DFT results

## SrNi2TeO6 (space group R3)
HSE06 results
theoretical band gap: 3.35 eV